| compound | symmetry | experiment | functional | remark | ΔE_f [eV atom⁻¹] |
|---|---|---|---|---|---|
| Zr8C2SO | C2/m, monoclinic | - | rev-vdW-DF2 | doubtful: it includes the strain energy of another functional's geometry | -1.08 |
| Al4CdMnO8 | F-43m, cubic | - | HSE06 | - | -2.72 |
| MoGeO4 | I4_1md, tetragonal | - | LDA | doubtful: it includes the strain energy of another functional's geometry | -2.03 |
| TaYSrBaO6 | I-4, tetragonal | - | MACE-MPA-0 (machine-learned potential) | - | -3.31 |
| Ni4CuAl3 | P4/mmm | - | LDA | doubtful: it includes the strain energy of another functional's geometry | -0.52 |
| Ga8NAs7 | R3, rhombohedral | - | PET-OMat-S (machine-learned potential) | - | -0.14 |
| lanthanum vanadate (LaVO4) | P2_1/c, monoclinic | - | SCAN+rVV10 | doubtful: it includes the strain energy of another functional's geometry | -3.39 |
| Ag7Cu2 | P-31m, trigonal | - | PBEsol | - | 0.07 |
| silver antimony telluride (AgSbTe2) | Fd-3m, cubic | AgSbTe2 (Fm-3m): formation enthalpy = -44.5 kJ/mol (298 K, EMF) | PBEsol | - | -0.08 |
| Au2NiSb6 | P-31m, trigonal | - | PBEsol | - | -0.06 |
| Ba6PtAs2 | C2/m | - | PET-MAD-S 1.6 (machine-learned potential) | - | -0.99 |
| beta-PtO2 | Pnnm | PtO2 (phase not stated): formation enthalpy = -134 kJ/mol (298 K) | r2SCAN | - | -0.63 |
| TaAgRb2S4 | Fddd, orthorhombic | - | PBEsol | - | -1.06 |
| AuBa2P | R3m, rhombohedral | - | PBEsol | - | -0.82 |
| B-tantala | - | Ta2O5 (phase not stated): formation enthalpy = -2050 kJ/mol (293 K) | PBEsol | - | -2.86 |
| Al6Cu2MoNb3 | P3m1, trigonal | - | PET-OMat-S (machine-learned potential) | - | -0.33 |
| Ni3Co3Fe | P6_3/m, hexagonal | - | SevenNet-0 (machine-learned potential) | - | -0.01 |
| Ga5InTeSe5 | Cm, monoclinic | - | rVV10 | - | -0.49 |
| Ir5Co3Ru4 | C2, monoclinic | - | TM | doubtful: it includes the strain energy of another functional's geometry | 0.04 |
| Co16Ir4AlTi3 | P-43m, cubic | - | PBEsol | - | -0.19 |
| Pt4CoFe3 | P4/mmm, tetragonal | - | WC | doubtful: it includes the strain energy of another functional's geometry | -0.18 |
| ordered Sc2Si0.5Ge1.5O7 | P1, triclinic | - | SevenNet-0 (machine-learned potential) | - | -2.73 |
| CsLiHgF6 | P312 | - | PET-MAD-S 1.6 (machine-learned potential) | - | -1.96 |
| VCrRbCl6 | P312, trigonal | - | PBEsol | - | -1.40 |